Simulation summary

Q: What does r2SCAN+D3(BJ)-ATM give for monoclinic yttrium aluminum oxide YAl3O6 (100) (space group C2/c, #15) (film thickness 9.6 Å)?
A: The surface energy is 2.29 J/m².

Task: estimate the DFT (PBEsol) result for tetragonal Ti-Bi compound TiBi2 (101) (space group I4/mcm, #140) (film thickness 8.9 Å).
Answer: work function 4.04 eV

Q: What does DFT (PBEsol) give for a neutral In-on-Nb antisite in a sheet of InNbO3 (30-atom cell, from the pure elements)?
A: The formation energy is 5.94 eV.

Task: estimate the DFT-LDA result for tetragonal cobalt platinum silicide Co2PtSi2 (100) (space group P4/mbm, #127) (film thickness 9.9 Å) (remark: doubtful: it includes the strain energy of another functional's geometry).
Answer: surface energy 2.67 J/m²